scalar-relativistic r2SCAN gives the hydrogen–titanium neutral-atom pair in isolation (lowest-energy state found, zero impact parameter, as a function of c.m. collision energy) (remark: not checked against measurements; r2SCAN's free Ti atom has a configuration that isn't the lowest in CCSD(T)) a distance of closest approach (at 1 eV) of 1.157 Å, a distance of closest approach (at 3 eV) of 1.062 Å, a distance of closest approach (at 10 eV) of 0.871 Å, a distance of closest approach (at 30 eV) of 0.650 Å and a distance of closest approach (at 100 eV) of 0.4382 Å. scalar-relativistic LDA predicts that the krypton–bismuth neutral-atom pair in isolation (lowest-energy state found, zero impact parameter, as a function of c.m. collision energy) (remark: not checked against measurements; lacks spin-orbit coupling, which matters here) has a distance of closest approach (at 1 eV) of 2.630 Å, a distance of closest approach (at 3 eV) of 2.221 Å, a distance of closest approach (at 10 eV) of 1.884 Å, a distance of closest approach (at 30 eV) of 1.582 Å and a distance of closest approach (at 100 eV) of 1.253 Å. scalar-relativistic Hartree-Fock gives the calcium–cadmium neutral-atom pair in isolation (lowest-energy state found, zero impact parameter, as a function of c.m. collision energy) (remark: not checked against measurements) a distance of closest approach (at 1000 eV) of 0.598 Å and a distance of closest approach (at 3000 eV) of 0.4063 Å. scalar-relativistic ωB97M-V gives the lanthanum–thallium neutral-atom pair in isolation (lowest-energy state found, zero impact parameter, as a function of c.m. collision energy) (remark: not checked against measurements) a distance of closest approach (at 300 eV) of 1.048 Å, a distance of closest approach (at 1000 eV) of 0.788 Å and a distance of closest approach (at 3000 eV) of 0.580 Å. scalar-relativistic CCSD(T) gives the beryllium–lutetium neutral-atom pair in isolation (lowest-energy state found, zero impact parameter, as a function of c.m. collision energy) (remark: not checked against measurements; less sure, as one determinant describes the pair poorly) a distance of closest approach (at 3 eV) of 1.761 Å and a distance of closest approach (at 10 eV) of 1.362 Å. scalar-relativistic r2SCAN predicts that an isolated pair of neutral Na and Rb atoms (lowest electronic state found, head-on collision, by centre-of-mass energy) (remark: not checked against measurements) has a distance of closest approach (at 1 eV) of 2.322 Å, a distance of closest approach (at 3 eV) of 1.971 Å, a distance of closest approach (at 10 eV) of 1.606 Å, a distance of closest approach (at 30 eV) of 1.288 Å, a distance of closest approach (at 100 eV) of 0.942 Å and a distance of closest approach (at 300 eV) of 0.698 Å. scalar-relativistic MP2 predicts that the nitrogen–argon neutral-atom pair in isolation (lowest-energy state found, zero impact parameter, as a function of c.m. collision energy) (remark: not checked against measurements) has a distance of closest approach (at 1 eV) of 2.163 Å, a distance of closest approach (at 3 eV) of 1.839 Å, a distance of closest approach (at 10 eV) of 1.215 Å, a distance of closest approach (at 30 eV) of 0.974 Å, a distance of closest approach (at 100 eV) of 0.748 Å and a distance of closest approach (at 300 eV) of 0.536 Å. scalar-relativistic CCSD(T) predicts that a free pair of neutral chromium atoms (lowest-energy state found, zero impact parameter, as a function of c.m. collision energy) (remark: not checked against measurements) has a distance of closest approach (at 30 eV) of 1.072 Å, a distance of closest approach (at 100 eV) of 0.871 Å, a distance of closest approach (at 300 eV) of 0.686 Å, a distance of closest approach (at 1000 eV) of 0.507 Å and a distance of closest approach (at 3000 eV) of 0.3417 Å.